Ru(EtCp) adsorbed on Ru(10-15) by rev-vdW-DF2 → nearest-neighbour distance from adsorbate Ru to surface Ru 2.49 Å, minimum bond length from adsorbed-species carbon to surface ruthenium 2.20 Å, longest C–C bond in the adsorbed species 1.53 Å, adsorbate Ru–C bond length 2.11 Å